Calculated properties

Crystal; Symmetry; System; measured; Functional; Result
Ca4TiSn3O12; P-1; -; -; HSE06; net magnetization 0.00 μB per atom
LiMgF3; R3c; -; -; PBE0; "calculated direct gap E_g^dir 10.79 eV; mass density 2.93 g/cm³; formation energy ΔE_cp relative to the most competing phases 10 meV per atom"
RbCuSe; Pmma; -; -; r²SCAN+rVV10; net magnetization 0.00 μB per atom
TaWB8; R3m; -; -; r2SCAN; net magnetization 0.00 μB per atom
CoWN2; P63/mmc; -; -; r2SCAN; "mass density 11.65 g/cm³; formation energy ΔE_cp relative to the most competing phases 0 meV per atom; atomisation energy per atom 5.92 eV atom⁻¹"
NaCaScF6; P-3; -; -; HSE06; calculated direct gap E_g^dir 8.68 eV
SrCaF4; P4/mmm; compare: mixture; -; RPBE; "V_0 (RPBE) 16.19 Å^3/atom; RPBE enthalpy of formation ΔH_f at 0 K -3.787 eV atom⁻¹"
CuCr3O8; C2/m; -; -; r2SCAN; volume per atom 11.7 Å^3/atom
PbF4; I4/mmm; -; formation enthalpy = -225 kcal/mol, or -1.95 eV/atom (298 K); r2SCAN; formation energy -2.04 eV atom⁻¹
Pr2Co2SiC; Immm; -; -; r2SCAN; formation energy -0.41 eV atom⁻¹
U2SbN2; I4/mmm; -; -; PBE; "largest atomic magnetic moment 1.22 μB; saturation magnetization 0.38 T; magnitude of the spin polarization at the Fermi level 100 %; energy advantage of parallel spin alignment over the best alternative arrangement 33 meV per magnetic atom"
Na11Mn8(PO4)P8; C2; -; -; r2SCAN; calculated E_g 0.63 eV
Cs4PtCN2; C2/m; -; -; r2SCAN; "mass density 4.57 g/cm³; formation energy ΔE_cp relative to the most competing phases 16 meV per atom; atomisation energy per atom 3.58 eV atom⁻¹"
CuFeF6; P42nm; -; -; r2SCAN; formation energy -2.12 eV atom⁻¹
SrCaSc2O5; Cmcm; -; -; PBE; volume per atom 13.2 Å^3/atom
CaHgF4; I41/amd; -; -; r²SCAN+rVV10; "shear modulus 31 GPa; Young's modulus 85 GPa"
ErS2; I4/mmm; -; -; r2SCAN; formation energy -1.87 eV atom⁻¹
Y6Ni2Ga; Immm; -; -; r2SCAN; volume per atom 24.8 Å^3/atom
KAsO2; Pbcm; -; -; PBE; net magnetization 0.00 μB per atom
BiRuF6; R-3; -; -; r2SCAN; "energy required to liberate one F2 molecule 4.94 eV per molecule; mass loss as F2 in the first decomposition step 13.4 %"
Co3O4; Cmmm; compare: structure; -; RPBE against the same structure; RPBE energy relative to the lower-energy structure reported for its trial 43 meV per atom
MgVH4; R-3m; -; -; PBE; "shear modulus 60 GPa; Young's modulus 147 GPa"
MnCoRuP; P4/nmm; -; -; r2SCAN; formation energy -0.33 eV atom⁻¹
LaPtSi3; I4mm; -; -; r2SCAN; "mass density 7.56 g/cm³; formation energy ΔE_cp relative to the most competing phases -1 meV per atom; atomisation energy per atom 5.61 eV atom⁻¹; density of states at the Fermi level 0.25 per eV per atom"